First-principles data

At the MACE-MPA-0 (machine-learned potential) level, Pb2SnCd3Au9 in R3 (remark: doubtful: the cell and its end members may not have kept one structure) shows an energy of mixing from Au3CdPb and Au3CdSn in the P3m1 structure of -1.642 meV/atom.
According to PBE, the ZnGeN2(11-20) surface in R3m (6.4 Å film) has a mean distance to the nearest neighbour of 1.856 Å, a distance between the film's outermost nuclei of 5.364 Å and a shortest distance between two atoms of 1.761 Å.
According to SevenNet-l3i5 (machine-learned potential), the TiKS2(11-20) surface in R-3m (7.3 Å film) has a surface energy of 0.26 J/m².
According to LDA, Al2B3P5 in Cm (remark: doubtful: it includes the strain energy of another functional's geometry) has an energy of formation of -0.30 eV per atom.
According to PBE, SnRh2Ir in I4/mmm has a density of states within about 0.2 eV of the Fermi level of 1.185 states/eV per atom and a mean Fermi velocity of 2.175 10⁵ m/s.
According to PBE, scandium incorporated on the calcium sublattice (next to 1 Bi, 8 Ca and 4 In) in BiInCa4 in P4mm (1 in 16) has a substitution energy of 0.94 eV.
According to BLYP, Ti2HfSiO8 in Pm has a hole mass (harmonic mean over directions) of 1.936 m_e.
According to GFN1-xTB (tight binding), a neutral germanium-on-silicon antisite defect (site 3 of 3) in Ge4Si3C in P3m1 (32-atom cell) has a density of states within about 0.4 eV of the Fermi level of 0.160 states/eV per atom.